Q: What does r2SCAN+U+rVV10 give for Cu$_{6}$CaO$_{8}$ (C2/m)?
A: The density is 5.40 g/cm³ and the energy above competing phases is 99 meV/atom.

Task: estimate the r2SCAN+rVV10 result for Li$_{2}$BeC$_{6}$H$_{3}$ (P$\bar{3}$c1).
Answer: density 1.66 g/cm³, energy above competing phases 156 meV/atom, cohesive energy 5.10 eV/atom and states at Fermi level 0.14 per eV per atom

Q: What does r²SCAN give for Ni$_{12}$NbTa$_{3}$ (P4/mmm)?
A: The density is 11.57 g/cm³, the energy above competing phases is 2 meV/atom, the cohesive energy is 5.71 eV/atom and the states at Fermi level is 0.37 per eV per atom.

Q: What does r2SCAN+rVV10 give for Hf$_{4}$CsN$_{5}$ (P6$_{3}$/mmc)?
A: The density is 11.07 g/cm³, the cohesive energy is 6.78 eV/atom and the states at Fermi level is 0.15 per eV per atom.

Task: estimate the r2SCAN+rVV10 result for Sn$_{2}$Pd$_{4}$K$_{2}$Cs (Fmm2).
Answer: density 4.54 g/cm³, energy above competing phases 56 meV/atom, cohesive energy 3.36 eV/atom and states at Fermi level 0.48 per eV per atom

Q: What does r2SCAN+rVV10 give for Cs3Hf12N16 (R32)?
A: The density is 10.07 g/cm³, the energy above competing phases is 17 meV/atom, the cohesive energy is 6.88 eV/atom and the states at Fermi level is 0.16 per eV per atom.

Q: What does r2SCAN+rVV10 give for Sr3PbSe4 (Pm-3m)?
A: The density is 5.43 g/cm³, the energy above competing phases is -1 meV/atom and the cohesive energy is 4.43 eV/atom.

Task: estimate the r²SCAN result for SnZr$_{3}$O$_{8}$ (P$\bar{4}$m2).
Answer: density 5.06 g/cm³, energy above competing phases 68 meV/atom and cohesive energy 6.79 eV/atom